Q: What does DFT (r2SCAN) give for Ti on B's site in cubic BAs (F-43m) (net spin 0 μB at charge +1 and 1 μB at charge 0, in a metastable form at charge 0) (remark: it has rearranged away from the named sites; such energies were too low in their lab check)?
A: The vertical emission energy for radiative electron capture at charge state +1 is 0.61 eV, the vertical photoionization energy for electron emission from charge state 0 is 0.96 eV, the vertical optical emission energy, defect to valence band, charge 0 before capture is 0.41 eV and the vertical photoionization energy for hole emission from charge state +1 is 0.76 eV.

Q: What does DLPNO-CCSD(T)/CBS//B3LYP-D4 plus ωB97M-V/SMD solvation give for the aqueous oxidation of the Si-C bond in Si(OH)$_2$F-CH$_2$SiH$_3$, a cluster model of SiC or SiCO, by the HO$_2$⁻ anion (stepwise oxidation mechanism, 3 additional explicit waters, etchant concentration 1 mol/L) (remark: this method missed its lab check; the change with temperature is unreliable)?
A: The base-10 logarithm of the per-bond Eyring rate in s⁻¹ at 80 °C and an etchant concentration of 1 mol L⁻¹ is -2.4.

Q: What does r²SCAN-D4//ωB97X-D3(BJ) give for the gas-phase abstraction Rh(EtCp)(CO)2 + Br → Rh(cyclo[C(CHCH3)CHCHCHCH])(CO)2 + HBr (remark: the same calculation in ωB97M-V missed its lab check on activation energies; the saddle lies below the separated products)?
A: The activation enthalpy ΔH‡ at 298 K for the doublet pathway from isolated reactants is -49.5 kJ mol⁻¹.

Task: estimate the RPBE//rev-vdW-DF2 result for the dissociation of Mo(NH)(CO)$_4$* into Mo(NH)(CO)$_3$* and CO* on Mo/N-terminated β-Mo$_2$N(001) (remark: this method puts whole depositions too far uphill).
Answer: reaction energy relative to isolated adsorbed species, without coadsorbate interactions -0.23 eV

Task: estimate the optB86b-vdW on r²SCAN geometries result for Zn in solid solution in RuSi (Pm$\bar{3}$m) (chemical-potential range limited by precipitation of the pure elements or by vacancies forming spontaneously, without other compounds as competing phases) (remark: not checked against measurements).
Answer: equilibrium interstitial diffusion activation energy Q in the Ru-rich limit, measured from its lowest-energy site 7.28 eV and equilibrium interstitial diffusion activation energy Q in the Si-rich limit, measured from its lowest-energy site 6.68 eV

Q: What does r²SCAN with semicore states give for a Zn atom (bonded to 4 O at 1.93 to 2.01 Å) in amorphous Ga-Zn-O with Ga:Zn = 1:5 (no defects, quench #7) (remark: such values missed their lab check; a learned potential made the glass)?
A: The nuclear quadrupole coupling constant C_Q of ⁶⁷Zn is 27.6 MHz.

Task: estimate the HSE06//r²SCAN+rVV10 result for an isolated S adatom on clean β-Si$_3$N$_4$(0001) (remark: the same calculation in r2SCAN+rVV10 missed its lab check on barriers; the adatom is metastable, as it's lower once it enters or rearranges the surface; it may sink or react before it hops; the surface is metastable, as it has a lower form).
Answer: activation energy for adatom hopping along the easiest direction 1.601 eV

Q: What does LDA on r²SCAN+rVV10 geometries give for a free-standing (010) film of 6 cation layers cut from polar orthorhombic (Pca21) ZrO2 (polar axis c, with 2 H2O taken up on each face per 27 Å² cell) (remark: the same calculation in r2SCAN+rVV10 missed its lab check; the bare film is only metastable)?
A: The E$_{ads}$ per H$_2$O on the clean slab (negative if exothermic) is -1.994 eV.

Task: estimate the LAK on r²SCAN geometries result for a Zn atom (bonded to 4 O; 2.34 Å from the defect) at an O vacancy (charge +2; the missing O was bonded to 1 In and 3 Zn; nearest metals Zn at 1.9 Å, Zn at 2.3 Å, Zn at 2.4 Å, In at 2.5 Å and In at 3.3 Å) in amorphous In-Zn oxide (In:Zn = 2:1) (remark: such values missed their lab check; a learned potential made the glass).
Answer: nuclear quadrupole coupling constant C_Q of ⁶⁷Zn 22.9 MHz

Q: What does PBEsol on rescaled r²SCAN geometries give for interstitial H in WSi$_2$ (I4/mmm) (lowest-energy site, H coordinated by 2 Si and 2 W, relative to gas-phase H$_2$) (remark: not checked against measurements)?
A: The dissolution energy neglecting zero-point vibrations is 1.21 eV and the solution energy including r2SCAN zero-point energy is 1.30 eV.

Task: estimate the DD-PBE0 on r²SCAN geometries result for Mn_i in amorphous HfO$_2$ (net charge +2, mean of the cells) (remark: not checked against measurements; a learned potential made the glass).
Answer: migration barrier over 10 Å from the lowest-energy site 3.10 eV

Task: estimate the optB88-vdW//rev-vdW-DF2 result for CHCHCH_ads → CHCHC_ads + H_ads on silicon-terminated Mo$_5$Si$_3$(110) (remark: not checked against measurements).
Answer: reaction energy relative to isolated adsorbed species, without coadsorbate interactions 0.23 eV

Task: estimate the r²SCAN+rVV10 result for a surface W atom (bonded to 10 W, and to As of the adsorbate; 0.1 Å above the adsorbate-free surface's top heavy atom) beside intact adsorbed AsH3 on adsorbate-free W(110) (θ = 0.88 nm⁻²) (remark: at best metastable, as a reacted form is lower).
Answer: min. W-W bond distance 2.75 angstrom, longest W–W bond 3.17 angstrom and tungsten–arsenic bond distance to the adsorbate 2.59 angstrom

Task: estimate the r²SCAN+rVV10 result for the etch step *Ta + *OH + HCl(g) → *Ta-Cl + H2O(g) (HCl turning OH into H2O) on amorphous Ta$_2$O$_5$ surface with an OH density of 4.7 nm⁻² (1.27 nm^2 surface supercell) (remark: not checked against measurements; a better way to the gas may need less; one patch of a glass that a learned potential made; the surface is metastable, as it has a lower form).
Answer: desorption energy (E$_{des}$) of the gas-phase product 1.34 eV

Task: estimate the r²SCAN+rVV10//rev-vdW-DF2 result for CH$_3$CH$_2$I adsorbed on Ru(0001) precovered with 1.3 cod per nm² (1.59 nm² cell, cod: 1,5-cyclooctadiene) (remark: the same calculation in rev-vdW-DF2 missed its lab check on clean surfaces; the clean surface's cell may differ in width).
Answer: weakening of adsorption relative to the clean surface (positive if weaker) 0.24 eV

Q: What does PBEsol on HSE06 geometries give for a Co–In defect pair (Co$_{i}$–In$_{Si}$) in Si-I (charge 0, spin 1, about C3v symmetry, nucleus: In with 4 Si at 2.47 to 2.59 Å and 1 Co at 2.57 Å, part of the defect, 2.57 Å from the atom with the most spin)?
A: The site spin magnetisation (Voronoi-cell integration) is 0.104 electrons.